DFT results

## Sc3BC3 [P4/mmm], point defect Va_{Sc}^× (6-fold site), 28-atom supercell
DFT-r2SCAN results
average outward relaxation of the first-neighbor shell around the defect: 0.129 angstrom
maximum host-atom displacement: 0.186 angstrom